Calculated properties

Within r2SCAN+rVV10 with independent particles and HSE06's gap, tetragonal ordered Cd0.5Zn0.5Te (space group I-42d, No. 122) is found to have a spread in the absorption edge across light polarizations of 0.02 eV, an electronic contribution to the relative permittivity at the independent-particle level of 7.36, a theoretical maximum solar cell efficiency for a film 500 nm thick of 23.3 % and an absorption coefficient at 589 nm of 2.73 per μm.
Within r2SCAN+rVV10 with independent particles and HSE06's gap, triclinic Cd6Cs6Te11 (space group P1, No. 1) (gap: HSE06, wavelength: 589, thickness: 500) is found to have a spread in the absorption edge across light polarizations of 1.37 eV, an absorption coefficient at 589 nm of 1.89 per μm, a theoretical maximum solar cell efficiency for a film 500 nm thick of 22.2 % and an electronic contribution to the relative permittivity at the independent-particle level of 5.76.
Within r2SCAN+rVV10 with independent particles and HSE06's gap, monoclinic In8S3Te12 (space group C2/c, No. 15) is found to have a spread in the absorption edge across light polarizations of 0.22 eV, an electronic contribution to the relative permittivity at the independent-particle level of 11.09, a theoretical maximum solar cell efficiency for a film 500 nm thick of 29.7 % and an absorption coefficient at 589 nm of 40.99 per μm.
tetragonal BInS2 (space group I4/mcm, No. 140) was studied in r2SCAN with independent particles and HSE06's gap, where its spread in the absorption edge across light polarizations equals 0.38 eV, its electronic contribution to the relative permittivity at the independent-particle level equals 7.97, its theoretical maximum solar cell efficiency for a film 500 nm thick equals 4.5 % and its absorption coefficient at 589 nm equals 0.00 per μm.